Calculated properties

Compound & Space group & Method & Result & measured \\
\hline
La$_{2}$Si$_{3}$O$_{9}$ & P6$_{3}$/m, #176 & an optimally tuned hybrid (PBE-based, with a spin-orbit correction) & min. direct gap minus E$_{g}$ (optimally tuned hybrid DFT) 0.24 eV & - \\
Ba$_{2}$CuO$_{2}$I & P2$_{1}$/m, #11 & derived from HSE06, and from the study of self-trapping (r²SCAN+rVV10, with the carrier's self-interaction removed), with any spin-orbit correction & calculated separation of the self-trapped hole level from the CBM (any SOC correction included in the gap) 2.81 eV & - \\
Na$_{2}$SnO$_{3}$ & C2/m, #12 & HSE06 & formation energy from the elements -1.75 eV per atom & Na2SnO3 (phase not stated): formation enthalpy -276 kcal/mol (298 K) \\
SrSnO$_{2}$ & Pmmn, #59 & HSE06+D3 & calculated direct gap E$_{g}$^dir 1.89 eV; calculated band gap including spin-orbit coupling 1.78 eV; mass density 4.97 g/cc; energy above the convex hull of competing phases 215 meV/atom & - \\
La$_{3}$ZnO & Imma, #74 & r2SCAN & volume 25.2 Å^3/atom & - \\
antiperovskite La3AlN & Pm-3m & r2SCAN & formation energy from the elements -0.89 eV per atom & - \\
NiIn3 & P42/mnm & r²SCAN+rVV10 & net magnetization 0.00 μB per atom & - \\
ZrSiO4 & I41/amd & r²SCAN+rVV10 & elongation of the Wulff polyhedron 1.39; particle flatness (Wulff model) 1; area fraction of the dominant facet family in the Wulff shape 51 %; mean surface energy of the equilibrium morphology 1.55 J m-2; energy of formation of a 5 nm nanocrystal -3.340 eV per atom; Wulff shape sphericity Ψ 0.902 & - \\